Simulation summary

Compound & Symmetry & Case & Method & Result \\
\hline
ordered La$_2$S$_{0.5}$Se$_{2.5}$(100) slab & Immm & slab thickness = 4.3 Å & DFT (r2SCAN) & mean distance to the nearest neighbour 2.812 Å; distance between the film's outermost nuclei 3.728 Å; shortest distance between two atoms 2.651 Å \\
CsAuS & Cmcm & - & DFT (LDA) & calculated smallest direct gap 1.806 eV \\
C1b MnRhSb & - & silicon substituting for antimony, sublattice concentration 1/8 & rVV10 & density of states within about 0.4 eV of the Fermi level 0.669 states/eV per atom; spin polarisation near the Fermi level 13.57 %; net spin moment of the cell 25.25 μB; largest spin moment on one atom 3.685 μB \\
Co$_3$Ti$_2$Y(110) slab & P4/mmm & slab thickness = 4.2 Å & BEEF-vdW & density of states within about 0.2 eV of the Fermi level 0.994 states/eV per atom \\